{"formula": "Hf2NbVN4", "sg": "Cm", "case": "(010) surface, 4.7 Å film", "xc": "r2SCAN+D3(BJ)", "work function φ [eV]": 3.6}
{"formula": "Pt2PdNi6", "sg": "P42/mnm", "case": "(100) surface, 15.3 Å film", "xc": "optPBE-vdW", "work function φ [eV]": 5.0}
{"formula": "Ag2LaSi2(100) surface", "sg": "I4/mmm, no. 139", "case": "slab thickness = 4.3 Å", "xc": "SCAN+rVV10", "work function φ [eV]": 3.8}
{"formula": "PdLa3", "case": "(100) surface slab, around 7 Å in thickness", "xc": "BEEF-vdW", "work function φ [eV]": 3.1}
{"formula": "ordered CoIn0.2Al0.8(101) surface", "sg": "P4/mmm, no. 123", "case": "slab thickness = 11.1 Å", "xc": "PBEsol", "work function φ [eV]": 4.0}
{"formula": "Sn2Cu2Pd(11-20) surface", "sg": "P-6m2, no. 187", "case": "slab thickness = 8.8 Å", "xc": "vdW-DF-cx", "work function φ [eV]": 4.7}
{"formula": "CoRu5Sc6(001) surface", "sg": "Immm, no. 71", "case": "slab thickness = 13.4 Å", "xc": "r2SCAN", "work function φ [eV]": 4.1}
{"formula": "NiMoNb2(110) surface", "sg": "P4/mmm, no. 123", "case": "slab thickness = 9.1 Å", "xc": "HSE06", "work function φ [eV]": 4.4}